[r²SCAN+rVV10] single copper adatom on copper (111) with a quarter-monolayer chlorine coverage (remark: not checked against measurements; the added element's arrangement is assumed): activation energy for adatom hopping along the easiest direction = 0.254 eV
[r²SCAN+rVV10] dried a-SiO2 with strained, exposed Si atoms and 1.4 free OH groups per nm², Cl atom (bonded to Mo; Cl-Mo 2.30 Å; one of 2 alike) of intact adsorbed MoOCl4, coverage 0.69 per nm² (remark: one small patch, and a learned potential made the glass; the surface is metastable, as it has a lower form; at best metastable, as a reacted form is lower): vertical distance above the highest heavy atom of the adsorbate-free surface = 1.5 Å
[TASK] N vacancy near the interface of pseudomorphic Al0.25Ga0.75N on GaN(0001), 1.6 Å into the GaN from interface 1, the Ga face, (0001), of GaN against Al0.25Ga0.75N, at a site bonded to 4 Ga (remark: one site in one model; the same calculation in HSE06 missed its lab check): effective correlation energy U (negative for negative-U behavior), charge state +2 = -0.17 eV, effective correlation energy U (negative for negative-U behavior), charge state +1 = 2.79 eV, effective correlation energy U (negative for negative-U behavior), charge state 0 = 0.04 eV
[DD-r²SCAN] rutile O2Sn (P42/mnm, #136), point defect Y_{Sn}, in its lowest form at each charge (remark: the supercell may bias an open shell's anisotropy; not checked against measurements): slope of the defect formation energy versus biaxial strain in the (001) plane (tensile positive) for charge state 0 = -165 meV/%, dE_f/dε (uniaxial stress ∥ [100], tensile ε > 0, q = 0) = -33 meV/%